Calculated properties

Formula; Space group; System; Functional; Remark; Defect formation enthalpy ΔHf [eV]
FeSi-type RuSi; -; neutral Ru monovacancy, Si-rich environment, 32 atoms per supercell; vdW-DF-C09; doubtful: it includes the strain energy of another functional's geometry; 0.27
S2Se6WZr3; P3m1, #156; neutral Se monovacancy (site 6 of 6), pure-element reservoirs, 36-atom supercell; DFT (r2SCAN); doubtful: it includes the strain energy of another functional's geometry; 2.55
ordered W0.5Mo0.5Si2; C2/m, #12; neutral Mo monovacancy, pure-element reservoirs, 36-atom supercell; DFT-PBEsol; -; 3.87
GaInS3; R32, #155; neutral In antisite on the Ga site, pure-element reservoirs, 30-atom supercell; AM05; doubtful: it includes the strain energy of another functional's geometry; 0.01
AuCu3-type In3Y; -; neutral Y monovacancy, In-rich environment, 32 atoms per supercell; DFT-PBEsol; doubtful; 0.65
Nb4Co4Sn3Pb; P-43m; neutral Nb vacancy (site 1 of 2), 24-atom cell, from the pure elements; PBE+rVV10L; doubtful: it includes the strain energy of another functional's geometry; 3.97
BaB6; R-3m; neutral O interstitial, under +3% of biaxial strain in the (111) plane, 28-atom cell, Ba-rich; DFT-PBEsol; -; -2.07
C6Si5Ti; P3m1, #156; neutral Si antisite on the C site (site 4 of 6), pure-element reservoirs, 48-atom supercell; DFT-PBE; doubtful: it includes the strain energy of another functional's geometry; 4.39
TiVGe2Si2; F222; neutral Ge-on-Ti antisite, 36-atom cell, from the pure elements; PET-OMat-S (machine-learned potential); -; 4.63
AlB6Mg2; P6/mmm, #191; neutral B monovacancy (site 1 of 2), pure-element reservoirs, 36-atom supercell; DFT-PBE; doubtful: it includes the strain energy of another functional's geometry; 2.51
Sc2In3AlN6; Pm; neutral N vacancy (next to 2 Al, 3 In and 1 Sc), 24-atom cell, from the pure elements; DFT-PBEsol; -; 2.49
Ge3Si2Sn; P3m1, #156; neutral Ge antisite on the Si site (site 2 of 2), pure-element reservoirs, 24-atom supercell; PET-MAD-S 1.6 (machine-learned potential); -; -0.09
Si4TaTi; F222, #22; neutral Ti monovacancy, pure-element reservoirs, 36-atom supercell; SevenNet-l3i5 (machine-learned potential); -; 3.27
Ga3Hf5; P63/mcm, #193; neutral Hf monovacancy (15-fold site), Ga-rich environment, 32 atoms per supercell; DFT-PBE; -; 2.73
Sc2In2GaN5; Cm; neutral In-on-Sc antisite (site 1 of 2), 30-atom cell, from the pure elements; MACE-MPA-0 (machine-learned potential); -; 4.57
Ge2SiN4; Cc; neutral Si vacancy, 28-atom cell, from the pure elements; SevenNet-l3i5 (machine-learned potential); -; 10.25